Computed values

Formula  Symmetry  Method  Mean atomic volume [Å³ per atom]
KInSe  Pmn21, orthorhombic  r2SCAN+rVV10  33.6
GaSnAsO6  P312, trigonal  DFT-r2SCAN  10.2
CaZnSnP2  P63mc, hexagonal  r2SCAN+rVV10  22.6
SrPt2Ge2  I4/mmm, tetragonal  DFT-r2SCAN  20.1
RuIr2  Pnma, orthorhombic  DFT-HSE06  13.7
NdAsSe  P21/m, monoclinic  r2SCAN+rVV10  24.3
graphane (CH)  P-3m1, trigonal  r2SCAN+rVV10  6.4
LiVMoN3  P63mc, hexagonal  DFT-r2SCAN  9.2